DFT results

4H-SiC (P63mc), Cl on C's site, on the hexagonal site of C, net spin 0 μB at charge +1 and 1 μB at charge 0; r²SCAN (remark: the spin is unsure; a lower electronic state was found; the carrier changes its orbital on the way; from an extrapolated curve; such barriers missed their lab check, and real ones can be far lower); ΔE$_{b}$ for electron capture, q = +1 (classical, from potential energy curves along the configuration coordinate) 0.00 eV; non-radiative electron-capture barrier by Marcus theory, starting from charge state +1 0.00 eV; Marcus barrier for hole capture in charge state 0 0.81 eV
wurtzite GaN, niobium dopant on a gallium site (Nb$_{Ga}$), spin magnetic moments of 0 and 1 μB in charge states +2 and +1, respectively; HSE06 (remark: from an extrapolated curve; such barriers missed their lab check, and real ones can be far lower); ΔE$_{b}$ for electron capture, q = +2 (classical, from potential energy curves along the configuration coordinate) 0.02 eV
baddeleyite (ZrO$_{2}$), osmium dopant on a zirconium site (Os$_{Zr}$), spin magnetic moments of 2 and 3 μB in charge states +2 and +1, respectively; r²SCAN (remark: a lower electronic state was found; the carrier changes its orbital on the way; the host also self-traps holes; from an extrapolated curve; such barriers missed their lab check, and real ones can be far lower); classical activation energy for hole capture at charge +1, from the CC diagram 0.02 eV
diamond cubic Si (Fd-3m), scandium interstitial (Sc$_{i}$), spin magnetic moments of 1 and 2 μB in charge states +2 and +1, respectively; HSE06 (remark: the spin is unsure; from an extrapolated curve; such barriers missed their lab check, and real ones can be far lower); ΔE$_{b}$ for electron capture, q = +2 (classical, from potential energy curves along the configuration coordinate) 1.38 eV; classical activation energy for hole capture at charge +1, from the CC diagram 1.20 eV
wurtzite AlN (P63mc), Ge on N's site, net spin 1 μB at charge 0 and 0 μB at charge -1; HISS (remark: such barriers missed their lab check, and real ones can be far lower); ΔE$_{b}$ for electron capture, q = 0 (classical, from potential energy curves along the configuration coordinate) 2.03 eV; non-radiative electron-capture barrier by Marcus theory, starting from charge state 0 1.99 eV; Marcus barrier for hole capture in charge state -1 2.34 eV
β-Si$_{3}$N$_{4}$ (P6$_{3}$/m), germanium–vacancy defect pair (Ge$_{Si}$–V$_{N}$), 3-fold Si-coordinated N site, mean distance 1.74 Å, total magnetic moment 0 μB for q = +1 and 1 μB for q = 0, metastable configuration for q = 0; HSE06 (remark: such barriers missed their lab check, and real ones can be far lower); ΔE$_{b}$ for electron capture, q = +1 (classical, from potential energy curves along the configuration coordinate) 0.81 eV; non-radiative electron-capture barrier by Marcus theory, starting from charge state +1 0.65 eV; classical activation energy for hole capture at charge 0, from the CC diagram 2.40 eV; Marcus barrier for hole capture in charge state 0 2.05 eV
monoclinic HfO2 (P21/c), La on Hf's site next to a vacancy of O, on the O site with 3 Hf neighbours at a mean 2.08 Å, net spin 0 μB at charge +1 and 1 μB at charge 0; DD-r2SCAN (remark: such barriers missed their lab check, and real ones can be far lower); ΔE$_{b}$ for electron capture, q = +1 (classical, from potential energy curves along the configuration coordinate) 0.18 eV; non-radiative electron-capture barrier by Marcus theory, starting from charge state +1 0.16 eV
α-Al$_{2}$O$_{3}$, phosphorus dopant on an aluminum site (P$_{Al}$), spin magnetic moments of 1 and 0 μB in charge states -3 and -4, respectively; HISS (remark: one charge is never the lowest (negative U); an unsure charge correction; such barriers missed their lab check, and real ones can be far lower); ΔE$_{b}$ for electron capture, q = -3 (classical, from potential energy curves along the configuration coordinate) 0.03 eV; non-radiative electron-capture barrier by Marcus theory, starting from charge state -3 0.01 eV
α-quartz SiO$_{2}$, arsenic–vacancy defect pair (As$_{Si}$–V$_{O}$), total magnetic moment 1 μB for q = +2 and 0 μB for q = +1, metastable configuration at q = +2; r²SCAN (remark: one charge would lose its carrier to a band; from an extrapolated curve; such barriers missed their lab check, and real ones can be far lower); classical activation energy for hole capture at charge +1, from the CC diagram 0.49 eV; Marcus barrier for hole capture in charge state +1 0.50 eV
HfSiO$_{4}$ (I4$_{1}$/amd), vacancy on the silicon sublattice (V$_{Si}$), spin magnetic moments of 2 and 1 μB in charge states 0 and -1, respectively; HISS (remark: the same atoms are lower as another defect; from an extrapolated curve; such barriers missed their lab check, and real ones can be far lower); ΔE$_{b}$ for electron capture, q = 0 (classical, from potential energy curves along the configuration coordinate) 1.97 eV; classical activation energy for hole capture at charge -1, from the CC diagram 0.48 eV
β-Ga$_{2}$O$_{3}$, lithium dopant on a gallium site (Li$_{Ga}$), gallium site having 4 oxygen neighbours, mean distance 1.84 Å, excess of spin-up over spin-down worth 2 μB at charge 0 and 1 μB at charge -1; HISS (remark: the host also self-traps holes; from an extrapolated curve; such barriers missed their lab check, and real ones can be far lower); classical activation energy for hole capture at charge -1, from the CC diagram 0.08 eV
InGaZnO4 (P2/m), vacancy of O next to a vacancy of Zn, with its cations ordered, on the O site with 2 Ga + 2 Zn neighbours at a mean 1.99 Å, net spin 0 μB at charge +2 and 1 μB at charge +1, in a metastable form at charge +1; DD-r2SCAN (remark: one charge is never the lowest (negative U); such barriers missed their lab check, and real ones can be far lower); classical activation energy for hole capture at charge +1, from the CC diagram 0.79 eV
cubic In$_{2}$O$_{3}$, gallium dopant on an indium site (Ga$_{In}$), indium site having 6 oxygen neighbours, mean distance 2.18 Å, excess of spin-up over spin-down worth 1 μB at charge +1 and 0 μB at charge 0; DD-r2SCAN (remark: the host also self-traps holes; from an extrapolated curve; such barriers missed their lab check, and real ones can be far lower); classical activation energy for hole capture at charge 0, from the CC diagram 0.01 eV; Marcus barrier for hole capture in charge state 0 0.03 eV
zinc-blende Si$_{0.5}$Ge$_{0.5}$, rhodium dopant on a silicon site (Rh$_{Si}$), ordered compound, not a random alloy, M$_{tot}$(q = 0) = 1 μB, M$_{tot}$(q = -1) = 0 μB; r²SCAN (remark: the same atoms are lower as another defect; the carrier changes its orbital on the way; a real capture probably passes through an excited state; from an extrapolated curve; such barriers missed their lab check, and real ones can be far lower); ΔE$_{b}$ for electron capture, q = 0 (classical, from potential energy curves along the configuration coordinate) 0.00 eV; classical activation energy for hole capture at charge -1, from the CC diagram 0.43 eV